According to DFT-r2SCAN, tetragonal MgPd9Cu2 [P4/mmm, tetragonal] has a nearest neighbours (Pd–Cu) of 2.71 Å, a nearest neighbours (Pd–Pd) of 2.71 Å and a nearest neighbours (Mg–Pd) of 2.73 Å.

According to DFT-r2SCAN, MgPdO3 [R3c] has a nearest neighbours (Mg–O) of 2.01 Å and a nearest neighbours (Pd–O) of 2.01 Å.